r²SCAN gives rhombohedral Pb3CdS2Se2 (space group R3m) (-1.5% (11-20) biaxial strain) a volume of 26.0 Å³/atom.